When scheelite-type SrMoO4 in I41/a is calculated with LDA (remark: the highest of several in any direction), the LO phonon at Γ is 919 cm⁻¹.
We ran LDA on cadmium(II) chloride in R-3m, no. 166 (remark: the highest of several in any direction) and found that its LO phonon at Γ is 237 cm⁻¹.